First-principles data

[DFT (PBE)] Ga2Al2NAs2P (Cm): formation energy = -0.42 eV atom⁻¹